Computed values

## DB_Si (Si2O back-bond configuration) with added H near the HfSiO4/Si(001) interface, 0.7 Å into the Si from interface 1, the upper (001) face of Si against HfSiO4
HSE06 results
remark: one site in one model; a lower structure may be missing; this method missed its lab check
energy gained on binding H from an interstitial site 7.9 Å deep in the Si (positive if bound), with E_F at the Si valence-band maximum: 1.78 eV
E_b (relative to H_i at 7.9 Å depth in Si, E_F = E_V + E_g/2 of Si, positive if bound): 2.71 eV
E_b (relative to H_i at 7.9 Å depth in Si, E_F = E_C of Si, positive if bound): 2.51 eV

## nitrogen substituting for silicon with added hydrogen close to the interface between HfO2 and Si(001), 2.1 Å into the Si from interface 1, the upper (001) face of Si against HfO2
HSE06 results
remark: one site in one model; includes a wider rearrangement of the stack; not checked against measurements
E_b (relative to H_i at 7.9 Å depth in Si, E_F = E_V + E_g/2 of Si, positive if bound): 2.25 eV
E_b (relative to H_i at 7.9 Å depth in Si, E_F = E_C of Si, positive if bound): 1.75 eV